First-principles data

M06-HF gives O4SbSc [P21/c, No. 14] a median energy of the optical transitions of 18.62 eV.
GW (G0W0@r²SCAN) predicts that BeGe2MgP4 [C2, No. 5] has a median energy of the optical transitions of 5.384 eV.
r2SCAN gives Lu4Zr3TiO14 [R-3m] a median energy of the optical transitions of 8.639 eV.
r2SCAN gives Hf substituting for Ge in Ge3Si3N8 [P-6] (1 in 6) a median energy of the optical transitions of 9.358 eV.
r²SCAN+rVV10 gives Hf2In4O12Sn [P1, No. 1] a median energy of the optical transitions of 8.937 eV.
rev-vdW-DF2 gives PtS4Sn [C2/m, No. 12] a median energy of the optical transitions of 3.505 eV.
HSE06+D3 predicts that HfZrS4 [C2/c] has a median energy of the optical transitions of 6.092 eV.
r2SCAN predicts that ordered Sn0.4Ge0.6S0.2Te0.8 [Cm, No. 8] has a median energy of the optical transitions of 1.639 eV.
r2SCAN predicts that Al3As2P [I-4m2, No. 119] has a median energy of the optical transitions of 4.993 eV.
HSE06 predicts that GaInO3 [P61, No. 169] has a median energy of the optical transitions of 10.46 eV.
HSE06 predicts that Al4AsCdP3S [Pm, No. 6] has a median energy of the optical transitions of 5.743 eV.
HSE06 predicts that ordered KAlSe0.5S1.5 [P1, No. 1] has a median energy of the optical transitions of 8.230 eV and an energy of mixing from KAlS2 and KAlSe2 in the C2/c structure of 1.422 meV/atom.
PBEsol predicts that ordered Sr0.5Ca0.5Ag2GeS4 [P222, No. 16] has a median energy of the optical transitions of 4.812 eV and an energy of mixing from SrAg2GeS4 and CaAg2GeS4 in the I222 structure of 1.487 meV/atom.
HSE12 gives HSSeV [Pm, No. 6] a median energy of the optical transitions of 4.500 eV.
HLE16 gives ordered CuIn0.5Al0.5S2 [Fmm2, No. 42] a median energy of the optical transitions of 6.834 eV.
PBEsol predicts that Li2GeS3 [Imm2] has a median energy of the optical transitions of 6.093 eV.
PBEsol gives ordered Sr0.75Ca0.25ZrO3 [Pm, No. 6] a median energy of the optical transitions of 8.025 eV and an energy of mixing from SrZrO3 and CaZrO3 in the Pnma structure of 6.241 meV/atom.
TM gives S replacing O (site 1 of 2) in Ge2O8TaY [I-4m2, No. 119] (3.12% S substitution) a median energy of the optical transitions of 7.980 eV.
evGW0@r²SCAN gives Sn4Hg2Se2STe3 [Pm] a median energy of the optical transitions of 2.509 eV.
PBEsol predicts that Ga4C3 [C2/m] (remark: doubtful: two programs disagree under PBEsol) has a median energy of the optical transitions of 4.551 eV.
PBEsol predicts that kesterite Cu2ZnGeS4 [I-4] has a median energy of the optical transitions of 4.330 eV.
B3LYP gives ordered Sn0.125Ge0.25Si0.625 [I-42m, No. 121] a median energy of the optical transitions of 4.905 eV.
TASK gives MgBeZn2O4 [I-42m] a median energy of the optical transitions of 11.96 eV.
rSCAN predicts that FrLi3S2 [P-3m1, No. 164] has a median energy of the optical transitions of 6.594 eV.